Within r2SCAN with its own U and V, inverse spinel NiFe2O4 in Imma (on the r2SCAN+U structure) is found to have a site-resolved spin magnetic moment of Fe of 4.02 μ_B. As measured, NiFe2O4 (inverse spinel, Fd-3m) has an ordered moment of 4.73 μB (for Fe, octahedral B site, neutron diffraction). Within r2SCAN+rVV10, monoclinic Fe$_{4}$Al$_{13}$ is found to have a site-resolved spin magnetic moment of Fe of 0.94 μ_B.